First-principles data

1. InGaZnO4 (amorphous, low density, 4.75 g/cm³), In atom (neighbours O at 2.07, 2.09, 2.17, 2.18 and 2.28 Å; nearest metal Ga at 3.01 Å; 4.96 Å from the defect) at an O vacancy (charge +1; the missing O was bonded to 2 Ga and 1 Zn; nearest metals Ga at 1.7 Å, Ga at 1.9 Å, Zn at 2.3 Å, Ga at 3.6 Å and In at 3.8 Å): r²SCAN (remark: not checked against measurements; a learned potential made the glass; this method's Ga and In couplings were 30 to 70% too small in two measured radicals; the isotropic part lacks core polarization; this form is never the stable one in HSE06) Fermi contact term for ¹¹⁵In 145 MHz, principal hyperfine parameter Aii of ¹¹⁵In (smallest in magnitude) 143 MHz, second-strongest principal hyperfine coupling to the indium-115 nucleus 143 MHz, largest-magnitude eigenvalue of the In-115 hyperfine matrix 148 MHz